Simulation summary

AlMoNbC (P-6m2, No. 187) was studied in r²SCAN (remark: without LO-TO splitting), where its maximum zone-center phonon frequency (no LO-TO splitting) equals 634 cm^-1.